compound, space group, case, method, remark, result
Si–N bond cleavage by aqueous OH⁻ in the silicon nitride cluster model Si(NH2)F2-NH2, -, "3 extra explicit H2O, [etchant] = 1 M, associative pathway", ωB97M-V/C-PCM//B3LYP-D4, this method missed its lab check, "relative Gibbs energy of the pre-reactive complex (25 °C, separated reactants as zero) 31.3 kJ/mol; Gibbs energy of activation for TS1 measured from the separated reactants (Si-O formation and H transfer, 25 °C) 41.6 kJ/mol; Gibbs energy change from the separated reactants to the first intermediate (adduct) at 25 °C -37.1 kJ/mol; Gibbs free energy of the second transition state (H transfer) relative to the separated reactants at 25 °C -14.6 kJ/mol; ΔG(IM2) relative to isolated reactants (adduct, T = 25 °C) -26.7 kJ/mol; Gibbs energy of the third activated complex (breaking of the Si-N bond and transfer of H) minus that of the separated reactants at 25 °C -15.6 kJ/mol"
alpha-Al2O3, No. 167, "Ge substituting for Al paired with C substituting for Al, charge +2, atom: C with 3 O at 1.30 Å, part of the defect", PBEsol ΔSCF on r²SCAN geometries, "such values missed their lab check; less sure, as charge may have moved towards the hole", C 1s core-level shift with respect to C_Al in the +1 charge state 0.33 eV
pristine Cu(111), -, "reaction Mo(MeCp)(CO)2(NO) → O* + C8H7MoNO2* (Mo(MeCp)(CO)2(NO) = dicarbonyl(methylcyclopentadienyl)(nitrosyl)molybdenum), in-plane cell area 0.88 nm², pressure of the gas 10 Pa", transition-state theory on r²SCAN+rVV10, this method missed its lab check on sticking probabilities; with estimated vibrations, "lg(r_net / s⁻¹) per site, competing pathways excluded, T = 150 °C 4.0; lg(r_net / s⁻¹) per site, competing pathways excluded, T = 250 °C 3.5; lg(r_net / s⁻¹) per site, competing pathways excluded, T = 350 °C 2.7; lg(r_net / s⁻¹) per site, competing pathways excluded, T = 450 °C 2.0"
"gas-phase electron–InOF collision process yielding the InF⁺ fragment ion, a neutral O atom and 2 free electrons", -, -, ωB97M-V//ωB97X-D3(BJ), not checked against measurements, thermochemical threshold E_th(0 K) 11.89 eV
bimolecular gas-phase addition step HCl + MoO2I2 → MoO(OH)ClI2, -, -, CCSD(T)//ωB97X-D3(BJ), not checked against measurements, heat of reaction ΔH at 298 K 17.9 kJ/mol
reaction Ta(N(CH3)2)5(g) + 2 SiH3N(CH3)2(g) → TaSi2(s) + 2 CH3NCH2(g) + 5 HCN(g) + 13/2 H2(g) + 5 CH4(g), -, -, optB88-vdW//rev-vdW-DF2, "this method missed its lab check, putting depositions too far uphill", reaction energy from total electronic energies 9.01 eV; ΔG at 200 °C with each gas at 1 bar -3.07 eV; ΔG at 300 °C with each gas at 1 bar -5.21 eV; ΔG at 400 °C with each gas at 1 bar -7.36 eV
reduced-density amorphous InGaZnO4 (ρ = 5.24 g cm⁻³), -, "O atom (bonded to 1 In, 1 Ga and 1 Zn; 2.75 Å from the defect) at an O vacancy holding one H (charge -1; as H on metal; the missing O was bonded to 1 In, 1 Ga and 1 Zn; nearest metals Ga at 1.8 Å, Zn at 2.1 Å, In at 2.3 Å, Zn at 2.9 Å and Zn at 3.2 Å)", LAK on r²SCAN geometries, "such values missed their lab check; a learned potential made the glass; it may ionize in a larger cell; metals trap two of the electrons, and in HSE06 such forms are almost never as stable as charge +1", oxygen-17 quadrupolar coupling C_Q 4.60 MHz
bare W(110), -, "ordered monolayer of the phosphonic acid C12H11O3P (R-PO(OH)2 → RPO3H* + ½ H2, R = biphenyl-4-yl), 3.54 molecules per nm², 1 per cell", rev-vdW-DF2, this kind of calculation missed its lab check, "film thickness from the topmost atom of the uncoated substrate to the topmost atom of the monolayer, ignoring hydrogen 9.9 Å"
clean RuAl(110), -, "surface Ru atom (bonded to H, 6 Al and 4 Ru, and to C and Ru of the adsorbate; 0.1 Å above the adsorbate-free surface's top heavy atom) beside intact adsorbed Ru(EtCp)2, adsorbed at a surface density of 1.00 × 10¹⁴ per cm²", PBEsol ΔSCF on r²SCAN+rVV10 geometries, "its lab check passed, but had no case like this; partly dissociated, with a bond stretched by over 18%; its calibration, in a metal, may not carry over; at best metastable, as a reacted form is lower", Ru 3d5/2 XPS peak position on a Fermi-referenced binding-energy scale calibrated with one measured line 278.97 eV
TS for H penetration into the Ni/Si-terminated NiSi(111) surface, -, "axes b < a < c, 1.3 H atoms/nm², between its most stable site up to 2.15 Å deep and that 2.15 to 4.3 Å deep", rev-vdW-DF2, -, vertical position of H above the clean surface's outermost atoms -2.79 Å; minimum H–Ni interatomic distance 1.55 Å; minimum H–Si interatomic distance 1.75 Å; QTAIM charge of H -0.36 e
water-induced Si–Si bond scission in the SiH(SiH3)2-SiH3 cluster model of silicon in aqueous solution, -, "model with 3 extra explicit waters, reacting directly in pure water without forming an adduct", LC-ωPBE-D3(BJ)/SMD//B3LYP-D4, this method missed its lab check, "relative Gibbs energy of the pre-reactive complex (25 °C, separated reactants as zero) 20.6 kJ/mol; free-energy barrier from the infinitely separated reactants to the first TS at 25 °C (Si–O bond formation, Si–Si bond rupture and H transfer) 153.4 kJ/mol; Gibbs free energy change from the separated reactants to the bond-cleaved intermediate bearing a new group on the central atom at 25 °C 143.1 kJ/mol; relative Gibbs energy of the post-reaction complex (25 °C, separated reactants as zero) -22.0 kJ/mol"
second transition state in the aqueous cleavage of the Si-N bond of Si(OSiH3)2(OH)-NHSiH3 (a cluster model of silicon oxynitride) by H3PO4, -, "3 further explicit waters, etchant at 1 mol/L, associative path; at this point: Si-N breaks", B3LYP-D4/C-PCM, -, interatomic distance r(Si-N) for the bond to the departing group 2.464 Å; imag. freq. (abs. value) 129 cm⁻¹
4-layer stack of InSe in AbbA BccB CaaC AbbA stacking, -, "stacking read from the bottom up, capitals denote anions, electrostatically doped in a symmetric double-gate geometry, carrier temperature 300 K, ions clamped", rev-vdW-DF2, not checked against measurements, fraction of carriers in layer 3 from the bottom at a hole density of 1×10¹³ cm⁻² 0.33; fraction of carriers in layer 4 from the bottom at a hole density of 1×10¹³ cm⁻² 0.17; fraction of carriers in layer 1 from the bottom at a hole density of 0.3×10¹³ cm⁻² 0.16; fraction of carriers in layer 2 from the bottom at a hole density of 0.3×10¹³ cm⁻² 0.34; fraction of carriers in layer 3 from the bottom at a hole density of 0.3×10¹³ cm⁻² 0.34; fraction of carriers in layer 4 from the bottom at a hole density of 0.3×10¹³ cm⁻² 0.16
"atomic Cl adsorbed on bare TiN(111), ending in Ti", -, adsorbate surface density 1.08 × 10¹⁸ m⁻², r²SCAN+rVV10, the slab's magnetism is unchecked; the slab's magnetism is probably much exaggerated, "total Bader charge summed over the adsorbate atoms, net of nuclear charge -0.81 e; change in surface work function due to the adsorbate -0.11 eV; adsorbate magnetic moment, Hirshfeld spin analysis, magnitude 0.10 μ_B"
gas-phase oxidative addition Ru(Me-amd)2(CO) + NH3 → RuH(Me-amd)2(NH2)(CO), -, "Me-amd: N,N'-dimethylacetamidinate", transition-state theory with Eckart tunneling on ωB97M-V//ωB97X-D3(BJ), this method missed its lab check on rates; may be far slower at low pressure, log10 k_HPL at 100 °C (k in cm³/molecule/s) -27.9; log10 k_HPL at 200 °C (k in cm³/molecule/s) -25.0; log10 k_HPL at 300 °C (k in cm³/molecule/s) -23.0; log10 k_HPL at 400 °C (k in cm³/molecule/s) -21.6
AlTaNi2, No. 225, -, r²SCAN, not checked against measurements; the lattice has imaginary phonons at 295 K in one or more functionals, A_FS (sum of spin-up and spin-down) 25.5 Å⁻²; ⟨v_F⟩ 4.32 ×10⁵ m/s; density of states at the Fermi level 0.502 states/(eV atom)
"chlorinated monoclinic HfO2(-111), with 2.3 terminal Cl and 6.9 bridging Cl per nm²", -, "reaction Cl* + SiMe3(NMe2) → NMe2* + SiMe3Cl (SiMe3(NMe2) = (dimethylamino)trimethylsilane), 1.31 nm² cell, gas at 10 Pa", transition-state theory on r²SCAN+rVV10, this method missed its lab check on sticking probabilities; includes the strain of a crowded layer, "lg(r_net / s⁻¹) per site, competing pathways excluded, T = 150 °C -34.5; lg(r_net / s⁻¹) per site, competing pathways excluded, T = 250 °C -28.6; lg(r_net / s⁻¹) per site, competing pathways excluded, T = 350 °C -24.5; lg(r_net / s⁻¹) per site, competing pathways excluded, T = 450 °C -21.6"
clean Ge(100)-p(2×2) surface with asymmetric dimers, -, "Cl atom (bonded to Ge of the surface) of reacted SiCl4 (split into Cl3Si (on Ge) and Cl (on Ge)), adsorbed at a surface density of 0.78 × 10¹⁴ per cm²", r²SCAN ΔSCF on r²SCAN+rVV10 geometries, "its lab check passed, but had no case like this; other products may be lower", BE(Cl 2p3/2) relative to E_vac of the surface prior to adsorption (single-line experimental calibration) 203.08 eV
Y-doped rutile TiO2 with 2 Y replacing Ti and 1 O vacancy per 8 formula units, -, "+2% biaxially strained (001) film, most stable arrangement identified, orthorhombic Imm2, axes as in ideal rutile, taking a ≤ b, single-domain state at constant strain and 0 K", DFT-LDA, the same calculation in r2SCAN+rVV10 missed its lab check; undoped rutile TiO2 comes out much too soft, "large-signal ε_r (E ⊥ film plane, ±1 MV/cm) 35.4; field-induced polarization perpendicular to the film at 1 MV/cm 3.05 μC/cm2; capacitive energy density at 1 MV/cm (E ⊥ film plane) 1.52 J/cm³"
gaseous ZnCl2(CO), -, name: carbonyldichlorozinc, binary-encounter-Bethe (BEB) theory on Hartree-Fock orbitals with an ωB97M-V threshold, not checked against measurements, total ionization cross section at an incident electron energy of 12 eV 0.134 Å²; total ionization cross section at an incident electron energy of 15 eV 1.43 Å²; total ionization cross section at an incident electron energy of 20 eV 3.83 Å²; total ionization cross section at an incident electron energy of 30 eV 7.32 Å²; total ionization cross section at an incident electron energy of 50 eV 10.4 Å²; total ionization cross section at an incident electron energy of 70 eV 11.2 Å²
gas-phase dissociative ionization e⁻ + c-C4H6F2 → C4H6F (SMILES F[C]1CCC1) + F⁺ + 2 e⁻, -, "parent molecule: 1,1-difluorocyclobutane", B2GP-PLYP-D3(BJ)//ωB97X-D3(BJ), this method's mean absolute error is over its lab check's limit, thermochemical threshold E_th(0 K) 22.51 eV
bare monoclinic WO3(001), -, "ordered monolayer of the phosphonic acid C2H7O3P (R-PO(OH)2 → RPO3H* + H*, R = ethyl, H* on a surface anion), 1.84 molecules per nm², 1 per cell", optB88-vdW on rev-vdW-DF2 geometries, "not checked against measurements; protons moved, so the layer isn't quite the equation's product", grafting energy per molecule from the vapour onto the ungrafted surface (favourable when negative) -2.30 eV
a-Si3N4 with 4.3 NH2/nm² and 4.3 NH/nm², -, "surface Si atom (bonded to 4 N; 3.6 Å below the adsorbate-free surface's top heavy atom) beside intact adsorbed RuO4, adsorbed at a surface density of 0.86 × 10¹⁴ per cm²", r²SCAN ΔSCF on r²SCAN+rVV10 geometries, "its lab check passed, but had no case like this; one small patch, and a learned potential made the glass; the surface is metastable, as it has a lower form; a bond of the surface opens", BE(Si 2p3/2) relative to E_vac of the surface prior to adsorption (single-line experimental calibration) 105.39 eV; XPS chemical shift of Si 2p3/2 from the substrate component 0.15 eV; Si 2p3/2 initial-state shift vs. the substrate line 0.24 eV; relaxation contribution to the Si 2p3/2 chemical shift with respect to the substrate peak -0.09 eV
hydrogenated amorphous silicon carbide (SiC:H) with 42% H (modelled as Si40C44H60), -, one He atom, PBE0-D3(BJ) on r²SCAN+rVV10 geometries, not checked against measurements; the glass is a bond-switching model, "median permeation barrier over 5 cells (highest point on the lowest-barrier path through the glass, relative to the free gas) 0.51 eV; median diffusion activation energy E_D (5 cells, maximum along the most favourable pathway through the glass, measured from the most stable site) 0.54 eV"
"B-substituted Si (Fd-3m, dopant site fraction 3.12%, dopant density 1.5×10²¹ cm⁻³)", -, "regular array of uncharged dopant atoms, r2SCAN-optimized cell of the undoped host, site point group -43m", r²SCAN, not checked against measurements, mean B nearest-neighbour bond length 2.095 Å; displacement of the B atom from its ideal lattice site 0.00 Å; average nearest-neighbor distance of the replaced atom in the undoped crystal 2.357 Å
gaseous WCp(CO)2⁻, -, "triplet, anion of: dicarbonyl(cyclopentadienyl)tungsten", ωB97X-D3(BJ), a ground state's spin is unsure, Hirshfeld charge q(W) 0.04 e; Cp ligand charge (Hirshfeld) -0.32 e; minimum Hirshfeld fragment charge of one carbonyl ligand -0.37 e; most positive Hirshfeld charge on a single CO ligand -0.35 e; Hirshfeld atomic spin population of tungsten 1.23; Hirshfeld spin population on the Cp ligand 0.15
the reaction Al(CH2CHCH2)(N(CH3)2)2* → Al(N(CH3)2)2* + CH2CHCH2* on Al/Co-terminated CoAl(110), -, -, rev-vdW-DF2, -, Al-C separation at the saddle point for the dissociating bond 2.52 Å; modulus of the imaginary harmonic frequency of the transition structure on a rigid slab 133 cm⁻¹; net Bader charge of the adsorbate at the transition state -0.38 e; zero-point energy contribution to the forward activation barrier -0.03 eV
PtSi, No. 62, Cl interstitial, LAK + defect scattering theory, "not checked against measurements; the crystal distorts easily, so it may depend on the cell; a host atom left its site as it relaxed", orientationally averaged specific residual resistivity (dilute limit) 48.5 μΩ cm per at.%
vacant O site in a stack of non-crystalline HfO2 between Ru(0001) contacts, -, "2.2 Å from the terminating plane of the electrode at interface 1, local bonding 3 Hf + 1 Ru, density per area 10.5×10¹³ cm⁻²", r²SCAN, one site in one model; includes a wider rearrangement of the stack; not checked against measurements, "formation energy with E_F at the electrode Fermi level, relative to O2 molecules 3.97 eV; reaction energy for O scavenging from this site by the electrode, interstitial incorporation in its interior (negative = exothermic) 4.88 eV; interface segregation energy of O from this site, nearer interface (negative if favourable) 0.32 eV"
SiO2 on Si(001), -, Si atom (bonded to 3 O at 1.63 to 1.66 Å and 1 Si at 2.42 Å; 1.4 Å from the defect's centre; 2.5 Å into the amorphous SiO2 from the interface) at an O vacancy (charge 0; 3.1 Å into the amorphous SiO2 from the interface) in a stack, HSE06 ΔSCF, atoms' shifts narrowly missed their lab check; one small model of the interface; the frozen core made Si's shifts 12% too large in test molecules; includes this model's interface dipole, Si 2p XPS chemical shift from the mean binding energy inside the defect-free silicon 3.44 eV
gaseous ZrCp(NH2), -, name: amido(cyclopentadienyl)zirconium, ωB97M-V without VV10//ωB97X-D3(BJ), -, magnitude of the dipole moment 0.25 D
transition state for HfI4 + Si(NH2)4 → Hf(NH2)I3 + SiI(NH2)3 in the gas phase, -, singlet path; second reactant: a molecular model of an amino group; surface modeled: silicon nitride, ωB97X-D3(BJ), "another of the model's groups binds in the highest saddle, which may lie too low", unsigned imaginary frequency ν_i 42 cm⁻¹; Hf–N distance for the extra bond between the two reactants 2.29 Å; Mayer bond index of the additional Hf–N bond joining the two reactants 0.56; r(I-H) for the shorter additional inter-reactant bond 2.49 Å; MBO(I–H) for the shorter additional inter-reactant bond 0.17; I–H bond length for the longer additional bond between the two reactants 2.51 Å